First-principles data

Mg2CdTe3 (Cc) by r2SCAN -> mean distance from Te to its 4 nearest neighbours 2.813 Å